rhombohedral BeHgS2 (beryllium mercury sulfide) [No. 160], Hg_i⁰, 28-atom supercell
functional: HSEsol
calculated largest gap near E_F: 1.858 eV
calculated highest occupied to lowest unoccupied eigenvalue gap: 1.858 eV